First-principles data

When Fe substituting for Mo (site 2 of 3) in WMo3Se8 [Pmm2] (1 in 6) is calculated with DFT-LDA, the total magnetization of the cell is 2 μ_B and the maximum local spin moment is 1.751 μ_B.

We ran PBE+D3(BJ) on a neutral Mg vacancy in MgCd2ZnO4 [Pm] (32-atom cell) and found that its total magnetization of the cell is 1.993 μ_B and its maximum local spin moment is 0.313 μ_B.

We ran DFT (PBEsol) on Sb incorporated on the Pb sublattice in orthorhombic PbCl2 (25% Sb) (remark: doubtful) and found that its total magnetization of the cell is 0.200 μ_B and its maximum local spin moment is 0.070 μ_B.

When N incorporated on the O sublattice (next to 4 Mg and 2 Zn) in monoclinic Mg5ZnO6 [C2/m, #12] (1 in 12) is calculated with vdW-DF2, the total magnetization of the cell is 1 μ_B and the maximum local spin moment is 0.536 μ_B.

We ran DFT (PBEsol) on a neutral missing Al atom (site 1 of 3) in trigonal ordered Ga0.5Al0.5P [P3m1, #156] (36-atom cell) (remark: doubtful) and found that its total magnetization of the cell is 0.109 μ_B and its maximum local spin moment is 0.018 μ_B.

When Ti incorporated on the Cr sublattice in rhombohedral LaCrO3 (1 in 8) is calculated with DFT-LDA, the total magnetization of the cell is 2.005 μ_B and the maximum local spin moment is 2.750 μ_B.

We ran DFT (PBEsol) on N incorporated on the O sublattice in cubic perovskite BaZrO3 (8.33% N) and found that its total magnetization of the cell is 1 μ_B.

We ran DFT (PBE) on Ga incorporated on the Si sublattice in beta-Y2Si2O7 (12.5% Ga) and found that its total magnetization of the cell is 0.999 μ_B and its maximum local spin moment is 0.258 μ_B.

We ran AM05 on a neutral missing N atom (next to 1 Ge and 2 Si) in tetragonal ordered Ge0.5Si2.5N4 [I-4, #82] (28-atom cell) and found that its total magnetization of the cell is 1 μ_B and its maximum local spin moment is 0.303 μ_B.

We ran DFT (PBE) on Ge incorporated on the In sublattice in cubic CsRbLiInCl6 [F-43m, #216] (1 in 4) (remark: doubtful) and found that its total magnetization of the cell is 1 μ_B.

When Fe incorporated on the Ti sublattice (site 2 of 2) in monoclinic HfTi2VO8 [Pm, #6] (1 in 4) is calculated with BLYP (remark: doubtful: the moment doesn't fit the electron count, so bands are partly filled on this k-mesh), the total magnetization of the cell is 5.894 μ_B and the maximum local spin moment is 3.846 μ_B.

When S incorporated on the N sublattice in hexagonal H4NF [P63mc, #186] (1 in 6) is calculated with PBEsol0 (remark: doubtful), the total magnetization of the cell is 0.500 μ_B and the maximum local spin moment is 0.006 μ_B.

We ran DFT (PBE) on B incorporated on the Si sublattice (site 2 of 4) in rhombohedral ordered Sn0.2Si0.8C [R3m, #160] (1 in 12) (remark: doubtful) and found that its total magnetization of the cell is 0.223 μ_B and its maximum local spin moment is 0.026 μ_B.

When a neutral missing O atom in tetragonal SmOCl [P4/nmm, #129] (24-atom cell) is calculated with HSE06 hybrid DFT, the total magnetization of the cell is 42 μ_B and the maximum local spin moment is 5.064 μ_B.

We ran r²SCAN+D3(BJ)-ATM on Cu incorporated on the Zn sublattice in trigonal Mg2ZnO3 [P-3m1, #164] (1 in 6) and found that its total magnetization of the cell is 1 μ_B and its maximum local spin moment is 0.676 μ_B.

We ran PBE+D3(BJ) on a neutral In vacancy in InGa2AlO6 [R3] (40-atom cell) and found that its total magnetization of the cell is 3 μ_B and its maximum local spin moment is 0.418 μ_B.

When Sb incorporated on the Se sublattice (site 1 of 2) in trigonal Ga4TeSe2S [P3m1, #156] (1 in 8) is calculated with r2SCAN meta-GGA (remark: doubtful), the total magnetization of the cell is 0.000 μ_B and the maximum local spin moment is 0.000 μ_B.

We ran DFT (PBE) on N incorporated on the O sublattice (6-fold site) in tetragonal KNbO3 [P4mm, #99] (1 in 24) and found that its total magnetization of the cell is 1 μ_B and its maximum local spin moment is 0.449 μ_B.

We ran DFT (PBEsol) on vanadium incorporated on the W sublattice in a sheet of WS2 (8.33% V) (remark: doubtful: the moment doesn't fit the electron count, so bands are partly filled on this k-mesh) and found that its total magnetization of the cell is 0.537 μ_B and its maximum local spin moment is 0.137 μ_B.

We ran DFT (PBE) on P substituting for Si (site 4 of 8) in SnGe3Si8 [P3m1] (1 in 24) (remark: doubtful) and found that its total magnetization of the cell is 0.270 μ_B and its maximum local spin moment is 0.009 μ_B.

We ran PW91 on Ni incorporated on the Al sublattice in rhombohedral BaAl2TiO6 [R-3, #148] (1 in 8) and found that its total magnetization of the cell is 1 μ_B and its maximum local spin moment is 0.740 μ_B.

We ran DFT (PBE) on a neutral missing Si atom (site 3 of 3) in monoclinic ordered Ge1.5Si1.5N4 [Pm, #6] (28-atom cell) (remark: doubtful) and found that its total magnetization of the cell is 4 μ_B.

When a neutral missing B atom in a sheet of BAs (32-atom cell) is calculated with r2SCAN meta-GGA, the total magnetization of the cell is 3 μ_B and the maximum local spin moment is 0.292 μ_B.

We ran r2SCAN meta-GGA on a neutral missing Li atom (site 1 of 2) in rhombohedral Li2TaSbO6 [R3, #146] (40-atom cell) and found that its total magnetization of the cell is 1 μ_B and its maximum local spin moment is 0.069 μ_B.